Ga2In2As3Sb (Fmm2) by HSE06 hybrid DFT → enthalpy of formation -0.33 eV per atom
AuN2Te (P-1) by HSE06+D3(BJ) → enthalpy of formation 0.07 eV per atom
scandium zirconium nitride Sc2ZrN2 (R-3m) by RPA@r2SCAN → enthalpy of formation -1.58 eV per atom
iron gold fluoride FeAuF6 (R-3) by r2SCAN+rVV10 → enthalpy of formation -1.83 eV per atom
BaCdOSe (P63mc) by r2SCAN meta-GGA → enthalpy of formation -1.88 eV per atom
intermetallic SrNiZnAl2 (I4mm) by r2SCAN meta-GGA → enthalpy of formation -0.33 eV per atom
intermetallic CaZnAl (P4/nmm) by HSE06 hybrid DFT (remark: doubtful: it includes the strain energy of another functional's geometry) → enthalpy of formation -0.23 eV per atom
Yb2BiTe (R-3m) by SevenNet-l3i5 (machine-learned potential) → enthalpy of formation -1.13 eV per atom
hafnium titanium carbide HfTiC2 (P4/mmm) by DFT (PBEsol) → enthalpy of formation -0.91 eV per atom
TiRuRhGe (F-43m) by r2SCAN meta-GGA → enthalpy of formation -0.68 eV per atom
intermetallic VZn2Al (P4/mmm) by HSE06 hybrid DFT → enthalpy of formation -0.18 eV per atom
potassium scandium oxide KScO2 (P4/nmm) by r2SCAN-L → enthalpy of formation -2.87 eV per atom
hafnium carbide Hf3C (Immm) by MACE-MPA-0 (machine-learned potential) → enthalpy of formation -0.46 eV per atom
NbMoAl (Imma) by PET-OMat-S (machine-learned potential) → enthalpy of formation -0.17 eV per atom
HfRuSn (F-43m) by DFT (PBEsol) → enthalpy of formation -0.31 eV per atom
ZrTiGe2O8 (C222) by DFT (PBEsol) → enthalpy of formation -2.44 eV per atom
KBaAs (F-43m) by HSE06 hybrid DFT → enthalpy of formation -0.89 eV per atom
intermetallic W3Al (Pm-3n) by TM → enthalpy of formation -0.06 eV per atom
intermetallic Zr2RuPd (Fm-3m) by r2SCAN meta-GGA → enthalpy of formation -0.63 eV per atom
Cs2PuBrCl5 (Cm) by DFT (PBEsol) → enthalpy of formation -1.97 eV per atom
GeSc2SeTe3 (R3m) by HSE06 hybrid DFT (remark: doubtful: it includes the strain energy of another functional's geometry) → enthalpy of formation -1.10 eV per atom
Mg5ZnS3Se3 (R3) by MACE-MPA-0 (machine-learned potential) → enthalpy of formation -1.22 eV per atom
rubidium zinc antimonide RbZnSb (P-6m2) by DFT-LDA → enthalpy of formation -0.38 eV per atom
Sr4Sn4As3P (Cm) by DFT (PBEsol) → enthalpy of formation -0.63 eV per atom